Simulation summary

At the r2SCAN+rVV10 level, AlSeSi (space group R3̄m, rhombohedral) shows an electron effective mass of 0.60 electron masses.